Calculated properties

a free-standing (011) film of 8 cation layers cut from monoclinic (P21/c) HfO2 (with 3 H2O taken up on each face per 37 Å² cell) was studied in one-shot HSE06 on r2SCAN+rVV10 orbitals and geometries (remark: the same calculation in r2SCAN+rVV10 missed its lab check), where its surface energy (mean of both faces, relative to the crystal and free H2O at 0 K) equals -0.1 J m⁻² and its integral adsorption energy per H2O, starting from the uncovered film (negative for exothermic uptake) equals -1.356 eV.
a free-standing (010) film of 6 cation layers cut from monoclinic (P21/c) Hf0.5Zr0.5O2 (Hf and Zr in alternate planes, bare) was studied in LDA on r2SCAN+rVV10 geometries (remark: not checked against measurements), where its surface energy (mean of both faces) equals 1.6 J m⁻², its relative energy ΔE referenced to monoclinic P21/c bulk equals 455.2 meV per cation and its magnitude of the vacuum potential step across the slab equals 0.02 eV.
The crystal surface cut parallel to the (3 2 -1) plane of nickel monoaluminide (space group No. 221) (unreconstructed (110) vicinal) was studied in r2SCAN+rVV10 on rescaled PBEsol geometries (remark: not checked against measurements), where its surface energy equals 2.3 J m⁻².
Within PBEsol on r2SCAN+rVV10 geometries, an unsupported (100) nanosheet comprising 8 cationic layers of c-ZrO2 (Fm-3m) (pristine surface, fixed symmetry) (remark: not checked against measurements; keeps its phase only while its symmetry is held) is found to have a surface energy (mean of both faces) of 2.3 J m⁻², a relative energy ΔE referenced to monoclinic P21/c bulk of 596.5 meV per cation and a magnitude of the vacuum potential step across the slab of 0.00 eV.